Simulation summary

According to HSE06 ΔSCF on r2SCAN+rVV10 geometries, a surface O atom (bonded to H and Si, and to Hf of the adsorbate; donating an H bond to O; 0.1 Å below the adsorbate-free surface's top heavy atom) beside the adsorbed product of the step O-H* + HfI4 → O-HfI3* + HI on α-cristobalite SiO2(101) slab with single (Q3) silanols at a coverage of 4.9 nm⁻² (0.61 nm⁻² coverage) (remark: its lab check passed, but had no case like this; the product may have lower forms) has an O 1s binding energy (referenced to the vacuum level of the adsorbate-free surface, calibrated to one measured line) of 539.17 eV and an O 1s binding energy shift relative to the substrate peak of 1.22 eV.
According to RPBE ΔSCF on r2SCAN+rVV10 geometries, an O atom (bonded to C and Sb; one of 3 alike) of gaseous triethoxoantimony (Sb(OEt)3) (free molecule) (remark: its lab check passed, but lacked some of these elements) has an O 1s binding energy (referenced to the vacuum level, calibrated to one measured line) of 536.84 eV and an O 1s XPS peak shift in binding energy, referenced to O with 2 bonded H neighbours in H2O vapour of -3.06 eV.
At the HSE06 ΔSCF on r2SCAN+rVV10 geometries level, a surface O atom (bonded to 3 Hf, and to Hf of the adsorbate; 1.0 Å below the adsorbate-free surface's top heavy atom) beside the adsorbed product of the step (O)2Hf(C5H5)(NMe2)* + H2O → (O)2Hf(C5H5)(OH)* + HNMe2 (earlier: HfCp(NMe2)3 binds at O-H and loses NMe2 as HNMe2, then the grafted group loses NMe2 as HNMe2 to another O-H) on surface-hydroxylated m-HfO2(-111) (2.3 OH_t and 2.3 OH_br per nm²) (0.76 nm⁻² coverage) (remark: its lab check passed, but had no case like this; the product may have lower forms) shows an O 1s binding energy (referenced to the vacuum level of the adsorbate-free surface, calibrated to one measured line) of 535.40 eV and an O 1s binding energy shift relative to the substrate peak of 0.21 eV.
At the r2SCAN ΔSCF on r2SCAN+rVV10 geometries level, a surface O atom (bonded to H and Ga, and to Hf of the adsorbate; 1.0 Å below the adsorbate-free surface's top heavy atom) beside the adsorbed product of the step O-H* + Hf(NMe2)4 → O-Hf(NMe2)3* + HNMe2 on amorphous InGaZnO4 surface with OH at an areal density of 6.9 nm⁻² (0.86 nm⁻² coverage) (remark: its lab check passed, but had no case like this; one small patch, and a learned potential made the glass; the surface is metastable, as it has a lower form; the product may have lower forms) shows an O 1s binding energy (referenced to the vacuum level of the adsorbate-free surface, calibrated to one measured line) of 536.18 eV, an O 1s binding energy shift relative to the substrate peak of 1.63 eV, an initial-state component of the O 1s binding energy shift with respect to the substrate line of 0.52 eV and a final-state contribution to the O 1s core-level shift relative to the substrate peak of 1.11 eV.
At the r2SCAN ΔSCF on r2SCAN+rVV10 geometries level, a surface O atom (bonded to H and Al, and to Al of the adsorbate; accepting an H bond from O, donating an H bond to O; 0.4 Å above the adsorbate-free surface's top heavy atom) beside intact adsorbed AlMe on (0001)-oriented α-Al2O3 with its surface hydroxylated to 15.3 bridging OH per nm² (0.73 nm⁻² coverage) (remark: its lab check passed, but had no case like this; at best metastable, as a reacted form is lower; a bond of the surface opens) shows an O 1s binding energy (referenced to the vacuum level of the adsorbate-free surface, calibrated to one measured line) of 535.36 eV, an O 1s binding energy shift relative to the substrate peak of 1.12 eV, an initial-state component of the O 1s binding energy shift with respect to the substrate line of 0.74 eV and a final-state contribution to the O 1s core-level shift relative to the substrate peak of 0.38 eV.
At the r2SCAN ΔSCF on r2SCAN+rVV10 geometries level, an O atom (bonded to H and C, and to Ni of the surface) of intact adsorbed HCOOH on bare, unpassivated NiSi(010) (space group No. 62, Pnma setting, b shortest) (0.89 nm⁻² coverage) (remark: its lab check passed, but had no case like this; the thin slab distorts; the surface is metastable, as it has a lower form) shows an O 1s core-electron binding energy (CEBE) from EF on a scale anchored to one measured line of 532.85 eV.
According to PBEsol ΔSCF on r2SCAN+rVV10 geometries, an O atom (in ClMoO2; bonded to Mo) of the adsorbed product of the step MoO2Cl2 → MoO2Cl* + Cl* on bare (110) surface of rutile SnO2 (0.78 nm⁻² coverage) (remark: its lab check passed, but had no case like this; the product may have lower forms; less sure, as electrons probably drifted into a level that the hole pulls down) has an O 1s binding energy (referenced to the vacuum level of the adsorbate-free surface, calibrated to one measured line) of 537.42 eV and an O 1s binding energy shift relative to the substrate peak of 0.59 eV.
At the r2SCAN ΔSCF on r2SCAN+rVV10 geometries level, a surface O atom (bonded to 3 Zn; 1.8 Å below the surface's top heavy atom; one of 4 alike) of fluorinated wurtzite ZnO(10-10), with 11.9 F per nm² (remark: its lab check passed, but had no case like this; the surface is metastable, as it has a lower form) shows an O 1s binding energy (referenced to the vacuum level, calibrated to one measured line) of 536.53 eV, an O 1s binding energy shift relative to the substrate peak of -0.64 eV, an initial-state component of the O 1s binding energy shift with respect to the substrate line of -0.98 eV and a final-state contribution to the O 1s core-level shift relative to the substrate peak of 0.34 eV.